Calculations on a surface Ti atom (bonded to 8 Si, and to C and Co of the adsorbate; level with the adsorbate-free surface's top heavy atom) beside reacted CoCp(CO)2 (split into C5H5Co (on Si and Ti), CO (on Ti) and CO (on Si and Ti)) on clean (001)-oriented C54 TiSi2 surface (adsorbed at an areal density of 0.64/nm²) with r2SCAN+rVV10 (remark: the thin slab distorts; the surface is metastable, as it has a lower form; other products may be lower) yield a minimum Ti–Si bond length of 2.56 angstrom, a largest bond length d(Ti–Si) of 2.83 angstrom, a substrate–adsorbate bond distance d(Ti–C) of 2.09 angstrom and a substrate–adsorbate bond distance d(Ti–Co) of 3.11 angstrom.